Computed values

Compound, Space group, Functional, Formation energy [eV atom⁻¹], measured
VTl4F7, C2/m, r2SCAN+U, -2.4, -
FeNi3, R-3m, r²SCAN, 0.0, -
CaPdPtIn5, Imm2, r²SCAN, -0.5, -
PtN4H12Cl2, I4/mmm, r2SCAN+rVV10, -0.5, (Pt(NH3)4)Cl2 (phase not stated): formation enthalpy = -728 kJ/mol (298.15 K)
ScGdCCl2, P3m1, r2SCAN+rVV10, -1.8, -
RhMgAgF6, P-31c, r²SCAN, -2.3, -
RuK2Br4Cl2, C2/m, r2SCAN+rVV10, -1.3, -
Ir6MnSc5, Immm, r²SCAN, -1.0, -
InNi2Nd, Pmma, r²SCAN, -0.4, -
InMoIr2, P4/mmm, r²SCAN, -0.2, -
Ca3CrN4, Pbca, r²SCAN, -1.2, -
RbKOsCl6, P312, r2SCAN+rVV10, -1.4, -
PtMgLa, P-62m, r²SCAN, -1.0, -
InLa4Ge3, Pmm2, r²SCAN, -0.9, -
K4Ba2GeSb4, Cc, r2SCAN+rVV10, -0.8, -
Pt2CoO6, P-31m, r2SCAN+U, -0.7, -